Calculated properties

[HSE06+D3] monoclinic TlAl7P8S32 [P2]: total magnetic moment per atom = 0.00 Bohr magnetons per atom
[HSE06] rhombohedral NaScSe2 [R-3m]: theoretical energy band gap = 2.21 eV